Calculated properties

Within LC-ωPBE-D3(BJ)/SMD//B3LYP-D4, the aqueous-phase oxidation of SiH-Si at its Si-Si bond (corner site, H-passivated Si10 cluster, (111) model) by H2O2 with HCl (extra explicit H2O: 3, etchant: 1 M and preassociated, oxidation: single-step) (remark: this method missed its lab check; the change with temperature is unreliable) is found to have a log10 of the Eyring rate constant per bond (s⁻¹) at 80 °C and 1 M preassociated etchant of -10.9.
Within r²SCAN-D4/SMD//B3LYP-D4, aqueous Ge-O scission with H2O2 as the etching species (no O-O cleavage, Ge(OGeH3)(OH)2-OGeH3 cluster for GeO2) (3 additional explicit water molecules, 1 M etchant, associative mechanism) (remark: this method missed its lab check; the change with temperature is unreliable) is found to have a log10(k_Eyring/s⁻¹) per bond at 80 °C with 1 mol/L etchant of 5.2.
Within LC-ωPBE-D3(BJ)/SMD//B3LYP-D4, aqueous H2O2 oxidizing the Si-Si bond of the silicon model cluster SiH3-SiH3 (microsolvated with 1 extra H2O, 1 mol·L⁻¹ etchant, oxidation in a single step) (remark: this method missed its lab check; the change with temperature is unreliable) is found to have a log10(k_Eyring/s⁻¹) per bond at 80 °C with 1 mol/L etchant of -10.6.
the aqueous cleavage of the Si-Br bond of Si(SiH3)3-Br (a cluster model of silicon after a halogen's etch) by HF (3 further explicit waters, etchant at 1 mol/L, associative path) was studied in PBE0-D3(BJ)/SMD//B3LYP-D4 (remark: this method missed its lab check; the change with temperature is unreliable), where its log10(k_Eyring/s⁻¹) per bond at 80 °C with 1 mol/L etchant equals 6.4.
Within PBE0-D3(BJ)/SMD//B3LYP-D4, the Ge-O bond-breaking step in wet etching of SiGe (modeled by the GeH2(SiH3)-OH cluster) by liquid water (microsolvated by 3 additional waters, in pure water, associative channel) (remark: this method missed its lab check; the change with temperature is unreliable) is found to have a log10(k_Eyring/s⁻¹) per bond at 80 °C in pure water of -3.0 and a log10(k_Eyring/s⁻¹) per bond at 160 °C in pure water of -1.4.
aqueous H3O⁺-assisted hydrolysis of the B-N bond of the B(NH2)2-NHB(NH2)2 cluster, a model of boron nitride (3 additional explicit water molecules, 1 M etchant, associative mechanism) was studied in r²SCAN-D4/SMD//B3LYP-D4 (remark: this method missed its lab check; the change with temperature is unreliable; probably overstates the barrier, as another protonated group would leave first), where its log10(k_Eyring/s⁻¹) per bond at 80 °C with 1 mol/L etchant equals 6.0 and its log10(k_Eyring/s⁻¹) per bond at 160 °C with 1 mol/L etchant equals 7.2.
Si–O bond cleavage by aqueous OH⁻ in the low-k organosilicate cluster model Si(CH3)(OH)2-OSiH3 (1 further explicit water, etchant at 1 mol/L, associative path) was studied in DLPNO-CCSD(T)/CBS//B3LYP-D4 plus ωB97M-V/SMD solvation (remark: this method missed its lab check; the change with temperature is unreliable; with so few waters the barrier may be far off), where its log10(k_Eyring/s⁻¹) per bond at 80 °C with 1 mol/L etchant equals 4.4.
Within ωB97M-V/SMD//B3LYP-D4, aqueous Ti-O scission with HBr as the etching species (Ti(OH)3-OTi(OH)3 cluster for TiO2) (explicit solvation by 3 extra waters, 1 molar etchant in preassociated form, bond from metal to entering group formed first) (remark: this method missed its lab check; rough, as its top isn't a saddle; the metal has fewer neighbors than in many solids, so may react far more easily than its film; the metal may hold too few waters; ωB97M-V's barriers on metals are below measured ones; forms with a further bridge, which can be much lower, were left out) is found to have a log10 of the Eyring rate constant per bond (s⁻¹) at 25 °C and 1 M preassociated etchant of 3.6.
the aqueous cleavage of the Al-P bond of Al(OH)2(H2O)-PH2 (a cluster model of AlP) by acid hydrolysis with H3O⁺ (3 further explicit waters, etchant at 1 mol/L, hydrolysis) was studied in ωB97M-V/C-PCM//B3LYP-D4 (remark: this method missed its lab check; the change with temperature is unreliable; the metal has fewer neighbors than in many solids, so may react far more easily than its film; the metal may hold too few waters; ωB97M-V's barriers on metals are below measured ones), where its log10(k_Eyring/s⁻¹) per bond at 80 °C with 1 mol/L etchant equals 7.0 and its log10(k_Eyring/s⁻¹) per bond at 160 °C with 1 mol/L etchant equals 6.6.
the aqueous cleavage of the Ge-Ge bond of GeH-Ge at a corner of a ten-atom cage cut from germanium and capped with H, as on a (111) face (a cluster model of germanium) by HF (3 further explicit waters, etchant at 1 mol/L, dissociative path) was studied in r²SCAN-D4/SMD//B3LYP-D4 (remark: this method missed its lab check; the change with temperature is unreliable; ωB97M-V's barriers for Ge and SiGe are far above those from measured etch rates), where its log10(k_Eyring/s⁻¹) per bond at 80 °C with 1 mol/L etchant equals -13.3.
Within PBE0-D3(BJ)/SMD//B3LYP-D4, the cleavage by aqueous HCl of the Ti–N bond in a TiF3-NH2 cluster modeling the oxidized surface of titanium nitride (explicit solvation by 3 extra waters, 1 molar etchant in preassociated form, bond from metal to entering group formed first) (remark: this method missed its lab check; the change with temperature is unreliable; the metal has fewer neighbors than in many solids, so may react far more easily than its film; the metal may hold too few waters; ωB97M-V's barriers on metals are below measured ones) is found to have a log10 of the Eyring rate constant per bond (s⁻¹) at 80 °C and 1 M preassociated etchant of 3.8.
the aqueous oxidation of the Ge-Ge bond of GeH(OH)2-GeH3 (a cluster model of germanium) by H2O2 with HCl (3 further explicit waters, etchant at 1 mol/L, its parts already together, multistep oxidation) was studied in ωB97M-V/C-PCM//B3LYP-D4 (remark: this method missed its lab check; the change with temperature is unreliable; B3LYP-D4 and ωB97M-V disagree, so the saddle may be misplaced; probably too high, as this functional overestimates saddles with a long O-O bond; ωB97M-V's barriers for Ge and SiGe are far above those from measured etch rates), where its log10 of the Eyring rate constant per bond (s⁻¹) at 80 °C and 1 M preassociated etchant equals -9.5.